Simulation summary

Sc5SiSe4 (I4/m) by r2SCAN+rVV10 → mass density 4.66 g/cm³, energy relative to competing phases 4 meV/atom, cohesive energy (E_coh) 5.36 eV per atom, density of states at the Fermi energy 0.47 per eV per atom
LaWCoNiSi2 (P3m1) by PBEsol → mass density 8.59 g/cm³, energy relative to competing phases 109 meV/atom, density of states at the Fermi energy 0.44 per eV per atom
Ba4Ga2TiTeO12 (R-3m) by HSEsol → mass density 7.01 g/cm³, energy relative to competing phases 23 meV/atom
CsPt3S4 (P6/mmm) by PBEsol → mass density 6.65 g/cm³, energy relative to competing phases 154 meV/atom, density of states at the Fermi energy 1.10 per eV per atom
Y3NbO7 (C222_1) by r2SCAN → mass density 5.35 g/cm³, energy relative to competing phases 7 meV/atom, cohesive energy (E_coh) 7.14 eV per atom
ordered GaSb0.2As0.8 (I-4) by r2SCAN+rVV10 → mass density 5.42 g/cm³, cohesive energy (E_coh) 3.40 eV per atom
Mg9HgAl4Se16 (P-3m1) by r2SCAN → mass density 4.39 g/cm³, energy relative to competing phases 43 meV/atom, cohesive energy (E_coh) 3.57 eV per atom
LuZr3N4 (Pm-3m) by LDA → mass density 8.91 g/cm³, energy relative to competing phases 6 meV/atom, density of states at the Fermi energy 0.27 per eV per atom
CuAl3TeS4 (P1) by r2SCAN → mass density 3.36 g/cm³, energy relative to competing phases 54 meV/atom, cohesive energy (E_coh) 4.15 eV per atom
GeSi3O (P3) by r2SCAN → mass density 3.10 g/cm³, energy relative to competing phases 119 meV/atom, cohesive energy (E_coh) 4.93 eV per atom
HoBeSi (P4/nmm) by r2SCAN → mass density 6.66 g/cm³, energy relative to competing phases 188 meV/atom, density of states at the Fermi energy 0.40 per eV per atom
CaSn2Cl6 (P4_2/mnm) by r2SCAN+rVV10 → mass density 3.00 g/cm³, energy relative to competing phases 63 meV/atom, cohesive energy (E_coh) 3.58 eV per atom
chalcopyrite GaAs0.5P0.5 (I-42d) by r2SCAN → mass density 4.75 g/cm³, energy relative to competing phases 3 meV/atom, cohesive energy (E_coh) 3.47 eV per atom
Ag3Ge5As6 (I-4) by r2SCAN → mass density 6.12 g/cm³, cohesive energy (E_coh) 3.26 eV per atom
Y4SiN4 (Cmcm) by r2SCAN → mass density 5.47 g/cm³, energy relative to competing phases 123 meV/atom, cohesive energy (E_coh) 6.11 eV per atom, density of states at the Fermi energy 0.16 per eV per atom
Ga15TcON15 (Cm) by r2SCAN → mass density 6.12 g/cm³, energy relative to competing phases 127 meV/atom, cohesive energy (E_coh) 4.44 eV per atom
Ti5C3O2 (C2/m) by r2SCAN → mass density 5.13 g/cm³, energy relative to competing phases 38 meV/atom, cohesive energy (E_coh) 6.94 eV per atom, density of states at the Fermi energy 0.37 per eV per atom
MoNiP6 (C2/m) by r2SCAN → mass density 4.27 g/cm³, energy relative to competing phases 207 meV/atom, cohesive energy (E_coh) 4.03 eV per atom, density of states at the Fermi energy 0.28 per eV per atom
ZrN (P63/mmc) by r2SCAN → mass density 7.23 g/cm³, cohesive energy (E_coh) 7.18 eV per atom, density of states at the Fermi energy 0.10 per eV per atom [measured: ZrN (Fm-3m): density = 7.35 g/cm³ (theoretical full density); ZrN (NaCl type, Fm-3m): cohesive energy = 7.48 eV per atom]
Pd5Zn (Cmcm) by r2SCAN → mass density 11.16 g/cm³, energy relative to competing phases 41 meV/atom, cohesive energy (E_coh) 3.87 eV per atom, density of states at the Fermi energy 1.02 per eV per atom
Rb2Pd2S3 (Fmmm) by r2SCAN+rVV10 → mass density 4.50 g/cm³, energy relative to competing phases 9 meV/atom, cohesive energy (E_coh) 3.75 eV per atom
TmYBi2 (P-3m1) by r2SCAN → mass density 8.85 g/cm³, energy relative to competing phases 47 meV/atom, density of states at the Fermi energy 0.12 per eV per atom
ZnInGa2As3Te (Pmn2_1) by r2SCAN+rVV10 → mass density 5.54 g/cm³, energy relative to competing phases 26 meV/atom, cohesive energy (E_coh) 3.18 eV per atom
ordered Ga0.2Al0.8P (Cmc2_1) by r2SCAN+rVV10 → mass density 2.71 g/cm³, energy relative to competing phases 8 meV/atom, cohesive energy (E_coh) 4.26 eV per atom